Relaxed structures from a DFT study of these cases:
- N on O's site with added H near the interface of amorphous HfO2 on amorphous In2O3
- N on O's site near the interface of amorphous HfO2 on amorphous In2O3

They can include metastable forms and reference structures, such as a clean host or a free molecule. Learned potentials proposed many of the starting structures, and made any amorphous part.

A periodic cell (HHf40In52NO157, charge +3, net moment 1 μB), relaxed in r2SCAN:
251
Lattice="11 0 0 0 11 0 0 0 26.2338" pbc="T T T"
O 10.864 9.45 -0.001
Hf 5.266 5.451 0.13
O 10.96 4.441 0.203
O 9.484 7.177 0.324
Hf 7.724 8.184 0.263
O 5.786 9.49 0.273
O 1.062 0.787 0.548
In 9.751 0.19 0.595
O 3.68 6.516 0.627
O 7.66 0.888 0.708
In 1.596 5.643 0.819
O 2.702 3.652 0.98
O 2.667 9.599 1.186
In 0.682 2.809 1.329
In 5.716 0.387 1.406
In 4.322 8.354 1.414
O 3.757 1.246 1.593
O 8.688 9.5 1.631
O 9.872 1.883 1.877
In 7.948 2.863 1.941
In 10.651 8.455 1.945
O 5.534 4.808 1.986
O 6.636 7.615 1.968
O 1.158 7.092 2.382
In 2.126 0.152 2.491
O 6.067 2.16 2.569
In 4.179 3.163 2.6
O 0.769 4.51 2.672
O 8.284 4.719 3.077
O 0.259 10.15 3.206
O 1.266 1.882 3.323
In 6.58 6.044 3.345
O 5.721 10.293 3.306
O 4.189 7.724 3.442
In 7.524 9.123 3.363
In 10.223 5.543 3.589
O 9.533 7.598 3.599
In 2.45 6.604 3.946
In 10.226 1.363 3.964
O 8.233 1.977 3.966
O 3.372 4.63 4.079
In 6.384 1.02 4.537
O 4.272 2.138 4.55
In 1.483 3.62 4.509
O 2.751 10.634 4.593
O 6.899 7.647 4.827
O 10.329 3.417 4.924
In 4.393 9.233 4.922
O 8.162 10.425 4.861
O 0.883 5.687 5.123
In 8.174 3.754 5.155
O 6.341 5.106 5.23
In 0.926 9.687 5.169
O 2.39 8.104 5.513
In 8.988 7.716 5.628
In 4.736 3.861 5.678
O 9.092 5.658 5.661
O 10.784 0.503 5.812
O 6.641 2.576 6.002
In 3.305 1.066 6.126
O 5.202 10.896 6.132
O 1.869 2.757 6.421
O 10.615 8.84 6.595
In 6.076 6.669 6.683
In 9.048 10.548 6.732
In 10.742 4.92 6.764
O 4.787 8.331 6.944
O 4.213 5.491 7.001
O 7.92 8.629 7.218
In 2.899 7.088 7.258
O 4.263 2.61 7.423
In 0.398 1.651 7.561
O 2.057 0.045 7.708
O 10.068 3.223 7.775
O 1.512 5.428 7.946
In 5.982 9.875 7.947
O 7.606 0.465 7.999
In 6.205 2.01 7.973
In 2.864 3.869 8.333
O 9.657 5.932 8.41
O 10.212 0.023 8.54
O 7.06 3.742 8.645
In 0.63 9.511 8.637
O 6.513 6.691 8.768
O 2.02 7.957 8.909
In 8.474 7.59 8.967
O 5.046 0.525 9.094
O 1.609 2.343 9.314
In 9.01 4.048 9.41
In 2.895 0.648 9.628
In 0.573 6.324 9.618
O 7.229 9.468 9.71
O 10.392 8.157 9.824
O 3.958 4.598 9.932
In 5.965 4.958 9.905
In 8.611 0.217 9.992
O 4.477 9.246 10.347
O 9.427 2.151 10.494
O 1.501 10.203 10.563
O 10.62 4.812 10.67
In 6.09 8.057 10.846
In 0.403 2.849 11.042
In 2.661 8.464 11.018
O 8.025 7.25 11.1
In 5.388 0.041 11.222
O 7.624 4.325 11.212
O 1.785 6.605 11.419
O 3.697 1.134 11.49
O 7.233 0.855 11.63
O 5.474 6.241 11.624
In 9.758 8.147 11.847
O 9.503 10.263 11.763
In 3.549 5.288 11.95
O 1.94 3.973 11.971
In 8.278 2.641 12.339
O 0.973 1.555 12.611
In 7.704 5.816 12.646
O 6.355 9.414 12.618
In 0.54 10.566 12.588
O 10.161 3.49 12.949
In 0.32 5.244 12.882
O 4.535 3.683 13.037
In 2.953 2.323 13.103
N 3.209 8.837 13.107
O 9.602 6.54 13.207
O 0.164 8.646 13.267
O 2.606 10.009 13.337
In 8.05 10.588 13.348
H 6.081 8.954 13.448
O 9.069 1.364 13.916
O 7.044 3.026 14.058
O 3.666 5.988 14.101
O 6.816 5.571 14.431
Hf 10.955 2.275 14.526
O 1.439 3.638 14.454
O 0.364 0.226 14.731
O 3.698 1.09 14.71
O 8.732 9.056 14.739
Hf 5.402 4.057 14.772
O 0.689 6.208 14.764
Hf 4.025 7.869 14.899
O 5.93 7.964 14.98
O 6.936 0.203 15.133
Hf 10.571 7.911 15.093
In 2.196 10.681 15.409
Hf 2.292 5.203 15.527
Hf 7.927 2.094 15.647
O 9.638 3.401 15.69
O 1.423 8.632 15.656
O 3.576 3.674 15.935
O 3.916 9.624 16.107
Hf 4.999 0.556 16.198
O 9.137 6.416 16.166
Hf 7.08 6.722 16.181
O 5.896 2.497 16.274
O 0.939 1.952 16.53
O 3.276 6.896 16.514
Hf 8.158 9.967 16.511
O 9.191 0.73 16.577
O 5.668 5.272 16.571
O 10.084 9.187 16.992
Hf 9.327 4.65 17.25
O 1.608 4.775 17.369
O 7.242 8.346 17.372
O 7.968 3.164 17.499
Hf 2.247 8.289 17.51
O 6.363 10.8 17.518
Hf 10.985 0.554 17.571
O 3.625 0.996 17.618
Hf 2.534 2.889 17.621
O 1.572 10.253 17.763
Hf 6.186 3.965 17.969
O 0.646 7.262 18.103
O 7.567 5.588 18.177
O 4.353 3.324 18.508
O 10.503 4.327 18.789
O 8.512 10.053 18.824
O 1.401 1.461 19.007
O 9.959 1.458 19.047
Hf 10.1 8.483 18.978
Hf 6.51 9.546 19.065
O 3.085 8.891 19.304
Hf 1.169 5.614 19.356
Hf 2.906 10.997 19.408
O 3.086 6.156 19.548
O 5.745 7.743 19.476
O 2.08 3.702 19.606
O 8.906 7.201 19.832
O 4.932 10.603 19.862
Hf 0.162 2.796 20.136
O 6.073 4.392 20.052
Hf 7.065 6.308 20.219
O 10.613 9.888 20.261
Hf 8.841 0.46 20.424
Hf 4.054 3.52 20.479
O 7.156 1.681 20.567
O 0.376 7.367 20.59
Hf 3.975 7.478 20.612
O 3.635 1.557 20.764
O 7.143 10.119 21.011
O 0.274 4.821 21.149
O 9.516 2.365 21.325
O 8.399 5.048 21.26
O 1.96 10.582 21.26
Hf 5.584 0.649 21.511
O 5.439 6.512 21.634
Hf 7.424 3.381 21.795
Hf 0.861 8.973 21.813
O 3.168 4.608 21.902
Hf 9.816 6.462 21.86
O 1.043 2.333 21.963
O 7.766 7.487 21.999
O 5.342 2.753 22.104
O 2.703 7.842 22.139
O 9.259 0.003 22.337
O 9.977 8.442 22.653
O 4.228 10.799 22.714
Hf 2.444 0.954 22.814
Hf 7.983 9.452 22.883
Hf 1.275 4.346 22.983
O 6.468 4.658 23.224
Hf 10.192 1.646 23.251
O 0.452 6.316 23.26
O 6.738 0.202 23.469
O 8.176 2.665 23.468
Hf 4.408 4.295 23.53
Hf 6.59 6.657 23.494
O 6.143 8.694 23.682
O 0.776 0.442 23.787
O 2.949 2.729 23.772
O 10.687 3.534 23.891
O 8.964 6.227 23.916
O 1.138 8.876 23.898
O 4.643 6.268 24.212
Hf 2.611 7.198 24.163
O 2.505 5.14 24.382
Hf 5.01 10.217 24.532
Hf 10.422 7.781 24.738
O 3.11 0.343 24.84
O 8.564 8.973 24.805
O 9.305 1.017 24.978
O 3.511 8.826 25
Hf 7.369 1.696 25.061
In 9.346 4.589 25.192
O 4.91 3.743 25.439
O 5.436 1.054 25.533
O 6.791 6.556 25.646
Hf 1.754 10.042 25.587
O 1.204 7.198 25.683
In 3.474 2.158 25.855
O 7.823 3.499 26.109

A periodic cell (HHf40In52NO157, charge +3, net moment 1 μB), relaxed in r2SCAN:
251
Lattice="11 0 0 0 11 0 0 0 26.2338" pbc="T T T"
Hf 5.252 5.427 0.13
O 10.972 4.429 0.196
O 9.484 7.154 0.316
Hf 7.731 8.164 0.264
O 5.771 9.475 0.274
O 1.055 0.773 0.546
In 9.754 0.179 0.598
O 3.679 6.496 0.644
O 7.656 0.868 0.715
In 1.599 5.638 0.809
O 2.706 3.639 0.978
O 2.66 9.585 1.171
In 0.682 2.799 1.334
In 5.712 0.37 1.416
In 4.313 8.34 1.417
O 3.753 1.231 1.597
O 8.694 9.483 1.626
O 9.867 1.875 1.879
In 7.944 2.857 1.946
In 10.66 8.444 1.941
O 5.546 4.792 1.98
O 6.647 7.614 1.969
O 1.173 7.086 2.372
In 2.119 0.138 2.482
O 6.066 2.147 2.565
In 4.182 3.149 2.6
O 0.771 4.506 2.671
O 8.294 4.718 3.075
O 0.261 10.14 3.202
O 1.261 1.872 3.321
In 6.59 6.039 3.334
O 5.729 10.291 3.324
O 4.199 7.721 3.446
In 7.533 9.122 3.366
In 10.229 5.535 3.595
O 9.554 7.592 3.605
In 2.46 6.597 3.941
In 10.217 1.356 3.97
O 8.227 1.986 3.97
O 3.377 4.616 4.072
In 1.482 3.613 4.505
In 6.391 1.016 4.558
O 4.297 2.125 4.553
O 2.756 10.633 4.59
O 6.918 7.638 4.817
O 8.193 10.44 4.843
O 10.331 3.414 4.929
In 4.403 9.235 4.933
O 0.894 5.684 5.125
In 8.181 3.759 5.161
O 6.342 5.097 5.211
In 0.931 9.69 5.166
O 2.394 8.102 5.503
In 9.006 7.72 5.631
In 4.745 3.851 5.675
O 9.1 5.66 5.674
O 10.782 0.505 5.819
O 6.656 2.58 6.022
In 3.319 1.064 6.127
O 5.203 10.886 6.169
O 1.888 2.759 6.408
O 10.64 8.847 6.608
In 6.095 6.665 6.657
In 9.036 10.55 6.743
In 10.759 4.946 6.778
O 4.793 8.315 6.94
O 4.211 5.476 6.994
In 2.916 7.095 7.245
O 7.941 8.647 7.197
O 4.275 2.608 7.434
In 0.411 1.674 7.549
O 2.071 0.065 7.712
O 10.097 3.254 7.796
O 7.601 0.459 8.015
In 6.223 2.021 7.998
O 1.526 5.45 7.967
In 5.94 9.849 8.046
In 2.915 3.918 8.327
O 9.687 5.96 8.432
O 10.231 0.049 8.546
In 0.642 9.529 8.618
O 7.066 3.74 8.707
O 6.58 6.657 8.691
O 2.03 7.974 8.891
In 8.464 7.615 8.967
O 5.075 0.572 9.146
O 1.648 2.392 9.293
In 9.019 4.089 9.418
In 2.937 0.705 9.602
In 0.597 6.37 9.635
O 7.336 9.437 9.715
O 10.404 8.186 9.839
O 3.981 4.671 9.943
In 5.994 5.043 9.92
In 8.628 0.25 9.986
O 4.574 9.235 10.17
O 9.483 2.196 10.483
O 1.567 10.211 10.534
O 10.633 4.88 10.715
In 2.807 8.488 10.922
In 0.445 2.915 10.99
O 8.02 7.223 11.132
In 6.156 8.203 11.062
O 7.645 4.386 11.243
In 5.386 0.107 11.3
O 3.671 1.172 11.499
O 1.809 6.714 11.463
O 7.274 0.957 11.557
O 5.486 6.313 11.649
In 9.719 8.162 11.83
O 9.542 10.256 11.806
O 1.956 4.052 11.987
In 3.583 5.343 11.967
In 8.286 2.675 12.32
In 0.603 10.629 12.456
O 0.987 1.631 12.55
O 6.204 9.626 12.602
In 7.709 5.823 12.723
In 0.305 5.232 12.895
O 10.139 3.515 12.974
O 4.558 3.701 13.042
In 2.951 2.377 13.114
H 1.091 8.028 13.081
N 3.284 8.799 13.097
O 0.305 8.591 13.194
O 9.607 6.622 13.272
O 2.627 9.951 13.311
In 7.946 10.587 13.304
O 9.016 1.371 13.892
O 7.092 3.197 14.083
O 3.835 5.98 14.171
O 0.337 0.195 14.533
Hf 10.943 2.25 14.486
O 1.421 3.65 14.475
O 6.787 5.748 14.513
O 3.631 1.097 14.704
O 0.77 6.28 14.674
O 8.806 9.072 14.686
Hf 5.388 4.152 14.785
Hf 4.25 7.913 14.938
O 6.904 0.252 15.124
Hf 10.47 7.849 15.182
In 2.112 10.674 15.364
Hf 2.321 5.238 15.517
O 6.079 8.135 15.52
Hf 7.905 2.102 15.609
O 9.666 3.359 15.707
O 1.265 8.652 15.669
O 3.578 3.692 15.918
O 3.84 9.64 15.999
Hf 4.955 0.554 16.146
O 9.232 6.373 16.211
O 5.878 2.488 16.258
Hf 7.146 6.682 16.372
O 9.148 0.695 16.539
O 0.933 1.82 16.478
O 3.266 6.98 16.452
Hf 8.092 9.953 16.464
O 5.666 5.264 16.648
O 10.085 9.294 16.977
Hf 9.355 4.566 17.274
O 1.592 4.778 17.331
O 6.235 10.528 17.412
O 7.962 3.112 17.495
Hf 2.151 8.291 17.473
Hf 10.922 0.482 17.595
O 3.642 0.995 17.613
Hf 2.504 2.867 17.592
O 7.714 8.245 17.615
O 1.597 10.271 17.713
Hf 6.177 3.908 17.988
O 0.547 7.259 18.085
O 7.604 5.517 18.213
O 4.321 3.308 18.491
O 10.517 4.283 18.803
O 8.454 10.203 18.807
Hf 9.904 8.454 18.877
O 1.392 1.444 18.982
O 9.951 1.464 19.051
Hf 6.52 9.507 19.087
O 3.044 8.874 19.259
Hf 1.137 5.617 19.371
O 5.748 7.69 19.392
Hf 2.895 10.978 19.379
O 3.054 6.145 19.521
O 2.063 3.689 19.583
O 8.901 7.127 19.916
O 4.924 10.554 19.861
Hf 0.173 2.766 20.148
O 6.039 4.361 20.058
O 10.573 9.806 20.149
Hf 7.04 6.272 20.259
Hf 8.817 0.481 20.432
Hf 4.026 3.489 20.47
O 7.124 1.668 20.558
O 0.385 7.286 20.601
Hf 3.953 7.479 20.562
O 3.626 1.524 20.746
O 7.131 10.097 21.024
O 0.263 4.774 21.159
O 1.913 10.569 21.231
O 9.504 2.346 21.335
O 8.376 5.002 21.274
Hf 5.562 0.617 21.517
O 5.412 6.537 21.613
Hf 0.828 8.931 21.749
Hf 7.396 3.351 21.813
O 3.151 4.58 21.895
Hf 9.804 6.418 21.856
O 1.037 2.299 21.969
O 7.736 7.459 22.017
O 5.315 2.718 22.114
O 2.693 7.829 22.097
O 9.278 10.963 22.324
O 9.964 8.405 22.625
O 4.205 10.763 22.708
Hf 2.424 0.916 22.815
Hf 7.979 9.427 22.882
Hf 1.263 4.312 22.995
O 6.436 4.65 23.201
Hf 10.178 1.616 23.261
O 0.451 6.285 23.268
O 6.723 0.184 23.462
O 8.157 2.641 23.476
Hf 4.386 4.267 23.529
Hf 6.562 6.647 23.51
O 6.136 8.679 23.694
O 0.767 0.429 23.813
O 2.924 2.702 23.772
O 10.672 3.503 23.897
O 8.959 6.204 23.919
O 1.122 8.86 23.857
Hf 2.592 7.181 24.123
O 4.622 6.249 24.202
O 2.498 5.12 24.382
Hf 4.998 10.197 24.537
Hf 10.42 7.759 24.721
O 3.105 0.319 24.84
O 8.565 8.948 24.796
O 9.285 0.979 24.974
O 3.495 8.801 24.974
Hf 7.355 1.675 25.074
In 9.346 4.578 25.203
O 4.904 3.717 25.433
O 5.427 1.032 25.537
Hf 1.742 10.011 25.567
O 6.776 6.539 25.65
O 1.21 7.199 25.669
In 3.461 2.133 25.857
O 7.823 3.48 26.111
O 10.857 9.432 26.225

A periodic cell (HHf40In52NO157, charge +3, net moment 1 μB), relaxed in r2SCAN:
251
Lattice="11 0 0 0 11 0 0 0 26.2338" pbc="T T T"
Hf 5.267 5.429 0.128
O 10.955 4.449 0.217
O 9.492 7.172 0.322
Hf 7.731 8.176 0.254
O 5.787 9.477 0.276
O 1.065 0.783 0.548
In 9.759 0.188 0.595
O 7.66 0.886 0.718
O 3.691 6.49 0.658
In 1.606 5.643 0.781
O 2.704 3.64 0.975
O 2.665 9.582 1.177
In 0.687 2.809 1.33
In 5.72 0.37 1.414
In 4.322 8.344 1.403
O 3.761 1.233 1.597
O 8.689 9.497 1.626
O 9.874 1.885 1.878
In 7.945 2.857 1.942
In 10.644 8.444 1.928
O 5.553 4.78 1.977
O 6.664 7.606 1.976
O 1.141 7.072 2.37
In 2.122 0.14 2.472
O 6.072 2.142 2.585
In 4.185 3.143 2.596
O 0.785 4.505 2.683
O 8.293 4.711 3.079
O 0.255 10.142 3.189
O 1.273 1.869 3.321
In 6.58 6.031 3.337
O 5.725 10.273 3.314
O 4.207 7.693 3.432
In 7.534 9.106 3.365
In 10.233 5.544 3.581
O 9.531 7.602 3.612
In 2.461 6.568 3.9
In 10.235 1.362 3.958
O 8.238 1.968 3.975
O 3.385 4.597 4.07
In 6.394 1 4.546
In 1.491 3.605 4.51
O 4.282 2.096 4.557
O 2.756 10.606 4.587
O 6.882 7.633 4.849
O 10.337 3.412 4.926
In 4.394 9.199 4.923
O 8.152 10.419 4.869
O 0.91 5.68 5.138
In 0.924 9.66 5.138
In 8.171 3.741 5.152
O 6.324 5.071 5.207
O 2.396 8.078 5.469
O 9.092 5.646 5.647
In 8.977 7.701 5.644
In 4.738 3.808 5.681
O 10.802 0.494 5.802
O 6.644 2.557 6.029
In 3.302 1.026 6.123
O 5.214 10.858 6.142
O 1.891 2.729 6.411
O 10.631 8.826 6.58
In 10.732 4.897 6.749
In 6.027 6.624 6.653
In 9.077 10.552 6.723
O 4.171 5.434 6.983
O 4.752 8.296 6.991
In 2.805 7.008 7.192
O 7.953 8.671 7.223
O 4.263 2.539 7.456
In 0.409 1.65 7.554
O 2.061 0.017 7.715
O 10.055 3.204 7.756
O 1.497 5.369 7.949
In 6.071 9.843 7.895
O 7.621 0.463 8.011
In 6.198 1.978 8.006
In 2.905 3.859 8.351
O 9.649 5.936 8.4
O 10.227 0.021 8.536
In 0.63 9.488 8.617
O 7.051 3.673 8.739
O 6.568 6.616 8.667
O 1.984 7.913 8.877
In 8.425 7.587 8.989
O 5.039 0.404 9.172
O 1.631 2.337 9.295
H 4.105 8.539 9.288
In 9.021 4.043 9.4
In 2.884 0.624 9.624
In 0.546 6.328 9.581
O 7.206 9.423 9.703
O 10.366 8.161 9.814
O 4.007 4.603 9.936
In 6.01 5.02 9.929
In 8.624 0.252 9.984
O 4.281 8.871 10.183
O 9.498 2.175 10.479
O 1.489 10.184 10.578
O 10.64 4.814 10.655
In 0.453 2.867 11.019
In 6.11 8.212 11.093
O 7.676 4.405 11.231
O 7.992 7.268 11.155
In 2.47 8.437 11.239
In 5.415 0.287 11.319
O 1.75 6.538 11.431
O 3.633 1.187 11.483
O 7.29 1.037 11.557
O 5.478 6.301 11.632
In 9.726 8.184 11.825
O 9.446 10.287 11.768
O 1.992 3.98 11.967
In 3.61 5.285 11.953
In 8.343 2.717 12.334
O 6.113 9.715 12.527
O 0.978 1.585 12.599
In 0.48 10.619 12.594
In 7.732 5.821 12.732
In 0.364 5.272 12.831
O 10.204 3.539 12.96
O 4.583 3.68 13.047
In 2.944 2.378 13.15
O 0.251 8.631 13.133
O 9.633 6.587 13.227
N 3.285 8.832 13.2
In 7.917 10.613 13.307
O 2.637 9.997 13.359
O 9.037 1.398 13.888
O 7.139 3.3 14.077
O 3.859 5.987 14.182
Hf 10.971 2.302 14.524
O 1.478 3.652 14.468
O 6.75 5.847 14.488
O 0.328 0.241 14.683
O 3.651 1.124 14.717
O 0.78 6.246 14.664
O 8.771 9.112 14.678
Hf 5.396 4.212 14.784
Hf 4.286 7.927 14.993
Hf 10.566 7.886 14.972
O 6.902 0.307 15.1
In 2.148 10.692 15.396
Hf 2.338 5.263 15.527
Hf 7.917 2.161 15.601
O 6.115 8.208 15.572
O 9.679 3.416 15.691
O 1.28 8.659 15.662
O 3.605 3.731 15.933
O 3.881 9.671 16.005
Hf 4.978 0.596 16.155
O 5.901 2.537 16.249
O 9.243 6.401 16.166
Hf 7.198 6.732 16.364
O 0.93 1.926 16.515
O 3.27 7.007 16.481
Hf 8.118 9.996 16.45
O 9.123 0.768 16.55
O 5.702 5.317 16.641
O 10.12 9.444 16.998
Hf 9.389 4.626 17.262
O 1.609 4.82 17.344
O 6.257 10.559 17.4
O 7.986 3.178 17.481
Hf 2.121 8.311 17.486
Hf 10.927 0.515 17.56
O 3.662 1.038 17.618
Hf 2.515 2.906 17.607
O 7.798 8.285 17.634
O 1.633 10.313 17.681
Hf 6.198 3.959 17.983
O 0.531 7.296 18.136
O 7.631 5.571 18.212
O 4.345 3.353 18.497
O 10.534 4.311 18.81
Hf 9.858 8.501 18.826
O 8.437 10.253 18.83
O 1.408 1.462 18.989
O 9.97 1.468 19.056
Hf 6.52 9.549 19.086
O 3.041 8.894 19.26
Hf 2.9 0.005 19.372
Hf 1.144 5.644 19.402
O 5.775 7.72 19.389
O 3.074 6.154 19.545
O 2.075 3.71 19.596
O 8.955 7.129 19.927
O 4.928 10.587 19.855
Hf 0.183 2.782 20.145
O 6.07 4.392 20.059
O 10.576 9.785 20.144
Hf 7.075 6.303 20.25
Hf 8.821 0.511 20.437
Hf 4.041 3.523 20.471
O 7.131 1.694 20.563
Hf 3.973 7.505 20.561
O 3.64 1.554 20.746
O 0.454 7.261 20.672
O 7.122 10.123 21.037
O 0.266 4.774 21.18
O 1.923 10.59 21.227
O 9.511 2.37 21.339
O 8.386 5.027 21.291
Hf 5.565 0.645 21.514
O 5.436 6.556 21.61
Hf 0.836 8.945 21.739
Hf 7.406 3.377 21.816
O 3.158 4.598 21.911
Hf 9.829 6.432 21.86
O 1.04 2.308 21.976
O 7.753 7.488 22.014
O 5.325 2.745 22.117
O 2.733 7.857 22.11
O 9.29 10.977 22.323
O 9.983 8.418 22.634
O 4.217 10.781 22.708
Hf 2.426 0.926 22.812
Hf 7.991 9.444 22.88
Hf 1.274 4.319 23.01
O 6.446 4.663 23.216
Hf 10.188 1.63 23.261
O 0.461 6.286 23.301
O 6.733 0.204 23.473
O 8.169 2.663 23.483
Hf 4.396 4.276 23.535
Hf 6.573 6.662 23.497
O 6.149 8.693 23.7
O 0.773 0.438 23.817
O 2.931 2.711 23.777
O 10.689 3.506 23.921
O 8.965 6.219 23.923
O 1.139 8.87 23.854
Hf 2.608 7.192 24.117
O 4.632 6.259 24.203
O 2.505 5.129 24.406
Hf 5.007 10.209 24.531
Hf 10.433 7.77 24.719
O 3.11 0.321 24.84
O 8.575 8.961 24.797
O 9.289 0.991 24.975
O 3.511 8.805 24.986
Hf 7.36 1.684 25.067
In 9.343 4.585 25.197
O 4.91 3.72 25.438
O 5.432 1.037 25.544
O 6.783 6.55 25.649
Hf 1.75 10.009 25.564
O 1.228 7.233 25.678
In 3.463 2.136 25.854
O 7.82 3.493 26.114
O 10.862 9.448 26.224

A periodic cell (HHf40In52NO157, charge +1, net moment 1 μB), relaxed in r2SCAN:
251
Lattice="11 0 0 0 11 0 0 0 26.2338" pbc="T T T"
O 10.894 9.503 0.016
Hf 7.726 8.163 0.218
O 5.86 9.487 0.242
Hf 5.56 5.516 0.324
O 9.534 7.158 0.261
O 0 4.592 0.421
O 3.88 6.494 0.53
In 9.851 0.248 0.627
O 1.083 0.842 0.571
In 1.806 5.723 0.607
O 7.747 0.884 0.744
O 2.732 3.701 0.992
O 2.811 9.687 1.122
In 5.742 0.361 1.381
In 0.78 2.923 1.417
In 4.349 8.319 1.445
O 3.793 1.288 1.586
O 6.495 7.224 1.655
O 8.677 9.345 1.674
O 9.925 1.997 1.883
In 10.722 8.341 1.911
In 7.946 2.867 2.039
O 5.569 4.631 2.095
O 1.506 7.268 2.105
In 2.141 0.159 2.456
O 6.108 2.036 2.634
In 4.192 3.08 2.697
O 1.027 4.767 2.905
O 8.25 4.715 3.053
O 0.203 10.202 3.077
O 5.623 10.155 3.195
O 1.39 1.96 3.292
In 7.481 9.158 3.33
O 4.257 7.488 3.41
In 6.487 5.937 3.455
In 10.156 5.336 3.615
O 10.018 7.456 3.745
In 2.36 6.438 3.805
In 10.304 1.409 3.902
O 8.262 1.966 4.074
O 3.504 4.504 4.187
In 6.345 0.935 4.547
O 7.147 7.566 4.515
O 2.685 10.543 4.494
O 4.35 1.98 4.638
O 10.432 3.408 4.748
In 1.575 3.603 4.673
In 4.232 9.026 4.862
O 7.887 10.409 4.935
In 0.798 9.58 5.044
O 2.237 8.036 5.304
O 6.414 4.989 5.41
In 8.303 3.567 5.478
O 1.273 5.578 5.585
O 10.716 0.459 5.693
O 9.233 5.476 5.68
In 8.951 7.506 5.653
In 4.804 3.69 5.812
In 3.206 0.852 6.118
O 5.106 10.658 6.147
O 6.701 2.366 6.202
O 1.839 2.549 6.457
O 10.363 8.877 6.474
O 4.616 7.875 6.645
In 8.993 10.543 6.65
In 10.752 4.927 7.03
In 2.622 6.71 7.013
In 6.022 6.3 7.136
O 7.58 7.859 7.194
O 4.176 5.159 7.251
O 9.643 3.073 7.416
In 0.328 1.557 7.53
O 4.222 2.296 7.454
O 1.884 10.859 7.576
In 6.011 1.318 7.842
In 5.75 9.286 7.851
O 7.416 10.729 8.073
O 1.563 5.005 8.155
O 10.081 6.469 8.311
O 10.126 0.064 8.398
In 2.953 3.567 8.503
O 7.276 5.107 8.59
O 1.697 7.678 8.608
In 0.332 9.216 8.568
O 4.722 10.894 8.985
In 8.253 7.127 9.101
O 5.951 7.602 9.103
In 8.685 3.444 9.315
O 1.518 2.111 9.366
In 2.663 0.267 9.554
O 6.642 2.327 9.578
In 0.683 6.046 9.728
O 9.538 8.82 9.725
O 10.427 4.337 9.954
In 8.635 10.772 9.997
O 4.035 4.047 10.189
In 6.019 4.424 10.154
O 1.307 9.953 10.434
O 9.344 1.767 10.628
In 5.614 0.76 10.822
O 6.712 9.967 10.854
In 0.361 2.876 11.059
In 5.679 7.957 11.139
O 7.873 7.252 11.217
O 3.579 7.357 11.198
O 3.625 0.924 11.327
O 7.811 4.216 11.281
O 1.63 4.723 11.51
O 0.42 7.141 11.475
O 5.699 5.834 11.726
In 9.624 8.238 11.839
In 2.004 8.548 11.793
In 3.624 5.33 11.904
O 9.022 10.293 12.1
In 8.296 2.559 12.406
O 6.695 1.218 12.508
O 1.018 1.607 12.729
O 10.225 3.644 12.847
In 7.605 5.764 12.779
In 3.125 2.1 12.94
In 0.195 5.494 12.962
O 4.45 3.61 13.086
O 5.691 8.782 13.142
In 7.166 10.287 13.232
In 10.571 0.011 13.257
O 9.418 6.71 13.431
O 0.037 8.997 13.369
N 3.032 8.923 13.621
O 9.277 1.553 14.007
O 3.88 5.901 14.117
O 7.234 3.659 14.181
O 1.491 4.031 14.252
O 6.433 6.254 14.506
O 3.779 1.032 14.593
Hf 0.123 2.653 14.602
Hf 4.685 7.77 14.598
O 0.749 6.529 14.733
O 8.51 9.146 14.736
Hf 5.306 4.294 14.802
In 2.35 10.508 14.832
O 0.555 0.54 15.112
Hf 10.252 8.01 15.112
H 1.648 8.136 15.103
O 6.916 0.389 15.162
Hf 2.347 5.491 15.53
Hf 7.94 2.255 15.588
O 9.691 3.647 15.65
O 1.209 8.798 15.669
O 3.554 3.855 15.933
O 5.945 8.393 15.977
O 5.901 2.64 16.237
O 9.159 6.507 16.223
O 3.265 7.247 16.196
Hf 4.926 0.64 16.27
O 3.71 9.931 16.365
Hf 7.111 6.895 16.478
Hf 8.101 10.143 16.511
O 9.178 0.88 16.572
O 0.914 2.466 16.594
O 5.71 5.365 16.676
O 10.045 9.329 16.827
Hf 9.383 4.747 17.293
Hf 0.107 0.818 17.423
O 1.719 5.089 17.387
O 8.039 3.242 17.467
Hf 2.42 8.604 17.463
O 6.3 10.778 17.504
O 3.678 1.275 17.69
Hf 2.572 3.153 17.686
O 7.808 8.409 17.73
O 1.459 10.396 17.921
Hf 6.249 4.02 18.003
O 0.722 7.549 18.134
O 7.639 5.651 18.238
O 4.397 3.551 18.556
O 10.603 4.494 18.793
Hf 10 8.649 18.817
O 8.539 10.39 18.797
O 10.087 1.605 19.038
O 1.498 1.704 18.963
Hf 6.606 9.691 19.136
O 3.216 9.085 19.263
Hf 2.945 0.202 19.407
Hf 1.216 5.873 19.368
O 5.854 7.865 19.398
O 3.157 6.342 19.536
O 2.139 3.934 19.652
O 9.081 7.238 19.872
O 5 10.762 19.904
Hf 0.244 2.973 20.15
O 6.169 4.478 20.086
Hf 7.171 6.42 20.224
O 10.531 9.929 20.263
Hf 8.97 0.613 20.429
Hf 4.117 3.694 20.538
O 7.233 1.809 20.591
Hf 4.059 7.672 20.56
O 0.519 7.457 20.653
O 3.68 1.731 20.78
O 7.23 10.251 21.045
O 0.303 4.944 21.188
O 1.952 10.775 21.22
O 9.599 2.509 21.346
O 8.462 5.153 21.279
Hf 5.657 0.793 21.546
O 5.513 6.644 21.525
Hf 7.481 3.501 21.826
Hf 9.92 6.558 21.845
Hf 0.874 9.122 21.753
O 1.109 2.494 21.997
O 3.226 4.757 21.978
O 7.831 7.606 21.982
O 5.398 2.865 22.144
O 2.802 8.067 22.07
O 9.35 0.141 22.375
O 10.035 8.548 22.649
O 4.275 10.943 22.725
Hf 2.493 1.085 22.835
Hf 8.072 9.575 22.887
Hf 1.337 4.468 23.028
O 6.495 4.788 23.201
O 0.648 6.473 23.227
Hf 10.251 1.804 23.293
Hf 6.55 6.802 23.4
O 6.805 0.327 23.497
O 8.229 2.775 23.507
Hf 4.469 4.419 23.62
O 6.184 8.836 23.623
O 0.833 0.611 23.823
O 3.02 2.843 23.812
O 1.181 9.048 23.837
O 9.195 6.301 23.888
O 10.77 3.679 24.009
O 4.613 6.446 23.999
Hf 2.657 7.322 24.039
O 2.529 5.245 24.502
Hf 5.055 10.311 24.53
Hf 10.493 7.885 24.695
O 8.596 9.026 24.803
O 3.161 0.445 24.867
O 3.553 8.931 24.919
O 9.381 1.125 25.019
Hf 7.459 1.787 25.107
In 9.418 4.78 25.34
O 6.92 6.56 25.44
O 5.002 3.899 25.512
O 5.511 1.142 25.571
O 1.297 7.378 25.619
Hf 1.809 10.105 25.573
In 3.567 2.26 25.876
O 7.872 3.597 26.183
